Compound; Symmetry; System; Method; Remark; Result
NSe2O; P-1; -; rVV10; -; V/N 19.4 Å^3/atom
FePd7; Fm-3m; -; EAM (force field); without LO-TO splitting; top zone-centre optical mode 228 cm-1
KInH2F4; I422; -; LDA; -; V/N 13.0 Å^3/atom
PbCdSn2Se4; P2/m; +0.75% [100] uniaxial strain; PBEsol; -; V/N 25.9 Å^3/atom